First-principles data

Ni-Pt-Cu compound NiPt3Cu12 (P4/mmm) by r2SCAN → electrons per atom (filled shells, Ni 3d) 9.0, band centre from the Fermi level (filled shells, Ni 3d) -1.18 eV, electrons per atom (filled shells, Pt 5d) 9.3, band centre from the Fermi level (filled shells, Pt 5d) -3.17 eV, electrons per atom (filled shells, Cu 3d) 9.8, band centre from the Fermi level (filled shells, Cu 3d) -2.57 eV
rubidium uranium plutonium sulfide (Rb3UPu2S6) (C2/m) by r2SCAN+rVV10 → electrons per atom (filled shells, Rb 4p) 6.0, band centre from the valence band top (filled shells, Rb 4p) -12.19 eV, electrons per atom (filled shells, U 6d) 2.1, electrons per atom (filled shells, U 5f) 3.0, band centre from the valence band top (filled shells, U 5f) -0.59 eV, electrons per atom (filled shells, Pu 6d) 1.9
Zr-Fe-Bi compound Zr6FeBi2 (P-62m) by r2SCAN (remark: metallic, and in good metals electrons carry most of the heat) → bulk over shear modulus 2.09, longitudinal sound speed 4.49 km/s, transverse sound speed 2.43 km/s, mean sound speed 2.71 km/s, Debye temperature 286 K, minimum lattice thermal conductivity 0.66 W/(m K)
chromium niobium oxide (CrNb2O6) (C2/m) by r2SCAN+U → field gradient Vzz (Cr) 3.63 ×10²¹ V/m², field gradient's asymmetry (Cr) 0.70, quadrupole coupling size (Cr) 13.2 MHz, highest NQR line (Cr) 7.10 MHz, field gradient Vzz (Nb) 7.16 ×10²¹ V/m², field gradient's asymmetry (Nb) 0.53
GeNiO6Te (P-31c) by r2SCAN+U → electron effective mass 0.35 electron masses
H6K2O6Pb (R-3) by r2SCAN → bulk over shear modulus 2.41, longitudinal sound speed 3.85 km/s, transverse sound speed 1.99 km/s, mean sound speed 2.23 km/s, Debye temperature 299 K, minimum lattice thermal conductivity 0.89 W/(m K)
MgFe2SbO6 (P1) by r2SCAN+U → energy above hull 43 meV/atom, density 5.43 g/cm³, formation energy with spin-orbit coupling -1.928 eV/atom
holmium ruthenium germanide (HoRuGe) (Pnma) by r2SCAN → nearest neighbours (Ru–Ge) 2.51 Å, nearest neighbours (Ho–Ru) 2.91 Å
AuClF3P (Pnma) by r2SCAN+rVV10 → shear modulus 7.9 GPa, Young's modulus 20.1 GPa, Poisson ratio 0.28, density 4.95 g/cm³, hydrostatic bulk modulus 15.2 GPa, universal anisotropy index 0.39
DyBiBr6 (C2) by HSE06 (remark: 4f levels left out) → computed band gap 4.4 eV
calcium gold germanide (Ca3Au4Ge2) (C2/m) by r2SCAN → plasma frequency 3.86 eV, rms Fermi velocity 5.37 ×10⁵ m/s, resistivity times mean free path 18.9 ×10⁻¹⁶ Ω m², lowest plasma frequency 2.75 eV, highest plasma frequency 4.93 eV, resistivity times mean free path along best axis 11.8 ×10⁻¹⁶ Ω m²
FNb5O12 (Pmma) by r2SCAN shifted to the HSE06 gap → refractive index at long wavelengths 2.34, electronic permittivity 5.49, refractive index at 589 nm 2.44, birefringence at long wavelengths 0.414, birefringence at 589 nm 0.494, Abbe number 18
C8H11NO7 (P-1) by r2SCAN+rVV10 → bulk over shear modulus 2.10, longitudinal sound speed 4.87 km/s, transverse sound speed 2.63 km/s, mean sound speed 2.94 km/s, Debye temperature 433 K, minimum lattice thermal conductivity 1.4 W/(m K)
As2S4Sn3Te2 (R-3m) by r2SCAN+SOC → valence spin splitting 0.00 meV, valence spin splitting coefficient α 0.00 eV Å, conduction spin splitting 0.00 meV, conduction spin splitting coefficient α 0.00 eV Å
Nb-V-Mo compound Nb2VMo8 (P1) by r2SCAN → states at the Fermi level 0.50 per eV per atom
lanthanum indium silicide (La12InSi6) (Im-3) by r2SCAN → mean Bader basin volume (La) 29.6 Å³, mean Bader basin volume (In) 50.6 Å³, mean Bader basin volume (Si) 29.1 Å³